## NaCu5Cd2Ga4 in P4/mbm, (001) surface
r²SCAN results
surface energy σ: 0.74 J m⁻²

## Na2FeO4 in Cmcm
r2SCAN+U+rVV10 results
computed minimum direct band gap: 2.06 eV

## LiBeVO4 in I-4, gap: HSE06, wavelength: 589, thickness: 500
r2SCAN+U with independent particles and HSE06's gap results
difference in optical absorption threshold between polarizations: 0.00 eV
linear absorption coefficient at a wavelength of 589 nm: 0.00 per μm
photovoltaic efficiency limit for an absorber thickness of 500 nm: 0.0 %
independent-particle electronic dielectric constant: 3.62
Abbe number: 27.5

## TlLaCu₆Al₈O₂₄ in Pm3̄, no. 200, point defect V_O⁰, oxygen chemical potential at its upper limit
r²SCAN results
energy of formation: 2.54 eV

## Dy₂Ru₂GaSi₃ in Amm2, no. 38
r²SCAN results
E_f: -0.89 eV atom⁻¹

## HfNbC₂ in P4/mmm, no. 123
r²SCAN results
E_surf for the lowest-energy termination of the most easily formed face: 1.62 J m⁻²
Φ (lowest-energy face, lowest-energy termination): 3.52 eV

## Mg9Sb2AsN3 in Cmmm
r2SCAN+rVV10 results
cell volume per atom: 15.8 Å3/atom

## GeSi7C8 in R3m
r²SCAN results
E_f: -0.13 eV atom⁻¹

## YNi₄Ru(110) surface in Cmmm, no. 65
r²SCAN results
surface energy σ: 2.02 J m⁻²

## In₅Al₇S₁₈ in P1, no. 1
HSE results
cell volume per atom: 23.6 Å3/atom

## In₄Ga₂O₉ in C2/c, no. 15
HSE results
magnetic moment: 0.00 Bohr magnetons per atom

## beryllium carbonate in P4₁22, no. 91
r²SCAN results
shear modulus G: 30 GPa
E-modulus: 79 GPa